{"formula": "Ti4Ge2CN", "sg": "P-3m1", "xc": "r2SCAN meta-GGA", "absorption cross section per particle volume (C_abs/V) for a small sphere immersed in water, 400 to 700 nm [μm²/μm³]": 14, "absorption cross section per particle volume (C_abs/V) for a small sphere immersed in water, 700 to 1350 nm [μm²/μm³]": 6.3}
{"formula": "K2YbMgP2", "sg": "P-4m2", "xc": "r²SCAN+rVV10 shifted to the HSE06 gap", "computed absorption onset energy minus bandgap [eV]": 0.11, "direct absorption onset at α = 10 μm⁻¹ [eV]": 1.94, "α_direct at λ = 589 nm [per μm]": 13, "ideal solar conversion efficiency of a 0.5 micron thick PV cell without phonon-assisted absorption [%]": 28.0}